When Ti2Mo2Ru (space group I4/mmm) is calculated with r²SCAN, the shear modulus G is 108 GPa, the Young's modulus E is 278 GPa, the Poisson's ratio ν is 0.29, the ρ_calc is 8.51 g/cm^3, the B is 216 GPa and the universal anisotropy is 0.34.

When LaFe2C2 (space group Fddd) is calculated with r²SCAN, the electric field gradient (EFG) Vzz at lanthanum nuclei is -1.04 ×10²¹ V/m², the EFG asymmetry (La) is 0.63, the unsigned quadrupole coupling constant (QCC) of La is 5.16 MHz, the highest La NQR frequency is 1.06 MHz, the electric field gradient (EFG) Vzz at iron nuclei is -2.50 ×10²¹ V/m² and the EFG asymmetry (Fe) is 0.66.

We ran r2SCAN+U on SrCrF4 (space group C2/c) and found that its number of electrons in occupied 3d states per Cr atom is 4.3, its barycentre of the filled part of the Cr 3d band referenced to the valence band edge Ev is -1.17 eV, its number of electrons in occupied 2p states per F atom is 5.7 and its barycentre of the filled part of the F 2p band referenced to the valence band edge Ev is -5.24 eV.

When CoMnAlO4 (space group P4122) is calculated with r2SCAN+U, the electric field gradient (EFG) Vzz at cobalt nuclei is -1.52 ×10²¹ V/m², the EFG asymmetry (Co) is 0.44, the unsigned quadrupole coupling constant (QCC) of Co is 15.5 MHz, the highest Co NQR frequency is 3.25 MHz, the electric field gradient (EFG) Vzz at manganese nuclei is -4.89 ×10²¹ V/m² and the EFG asymmetry (Mn) is 0.88.